| Formula | Space group | Case | Theory | Result |
|---|---|---|---|---|
| WTeO6 | R-3 | - | r²SCAN+U+rVV10 | shear modulus of elasticity 112 GPa; Young modulus 236 GPa |
| TlGd4Al3Ta2O16 | C2/c | - | r²SCAN+rVV10 | volume per atom 12 Å³ per atom |
| BaPuO3 | Pnma | - | r²SCAN+rVV10 | shear modulus of elasticity 53 GPa; Young modulus 139 GPa |
| Ca5Y4Ge10 | Cmmm | - | DFT (r2SCAN) | D_calc 4.78 g/cm3; formation energy ΔEcp relative to the most competing phases 26 meV per atom; cohesive energy 4.25 eV/atom; electronic DOS g(EF) 0.30 per eV per atom |
| ZnGe(BO3)2 | R-3 | - | DFT (r2SCAN) | bulk modulus K 186 GPa |
| Na2Si(PO4)2 | P-3 | - | DFT (r2SCAN) | net magnetic moment μ 0.0 μB/atom |
| Y4NiV3O16 | C222 | - | r²SCAN+U | formation energy per atom -2.8 eV/atom |
| RbW18Mo8Bi4 | P4/mmm | - | DFT (r2SCAN) | formation energy per atom 0.0 eV/atom |
| (01-18) LiCuZnTe2 surface | R3m | - | DFT (r2SCAN) | surface energy γ 0.2 J/m^2 |
| Ba3Zn2Sc2As2O5 | I4/mmm | - | hybrid DFT (HSE06) | volume per atom 18 Å³ per atom |
| AuSc15Ge8Se32 | C2/m | - | r²SCANh | formation energy per atom -1.3 eV/atom |
| Sr2Mg12Mn4Rh9Pd8 | R3m | (0001) surface | r²SCAN+rVV10 | surface energy γ 1.1 J/m^2 |